DFT results

- NbSn₂/AlN(0001) interface: DFT-r2SCAN γ_int 2.05 J m⁻²